Crystal & Space group & Method & Remark & Energy of mixing from GaN and BN in the F-43m structure [meV/atom] \\
\hline
GaBN$_{2}$ & P$\bar{4}$m2, no. 115 & HSE06 hybrid DFT & doubtful: the cell and its end members may not have kept one structure & 365.7 \\